Computed values

- CsCl2 (I4/mmm), Ba substituting for Cs, 1 in 10: r²SCAN+D4 net magnetic moment of the simulation cell (spin only) 1 μ_B, largest atomic spin magnetic moment 0.445 μ_B
- Al4NiCo2 (R3m, No. 160), (11-20) face, t_film = 6.8 Å: PBEsol density of electronic states g(E) within roughly 0.2 eV on either side of the Fermi level 0.811 states/eV per atom, near-E_F spin polarization -24.09 %, largest atomic spin magnetic moment 1.126 μ_B
- MoNb2S6, two-dimensional structure: PBEsol vacuum work function 6.09 eV
- CoHfSi (Pnma, No. 62), (010) face, t_film = 9.5 Å: r²SCAN+rVV10 density of electronic states g(E) within roughly 0.2 eV on either side of the Fermi level 0.732 states/eV per atom